Computed values

We ran optB88-vdW//rev-vdW-DF2 on the reaction RuCp(CO)* → Ru(Cp)* + CO* on Ru(10-15) (remark: this method puts whole depositions too far uphill) and found that its reaction energy relative to isolated adsorbed species, without coadsorbate interactions is -0.11 eV.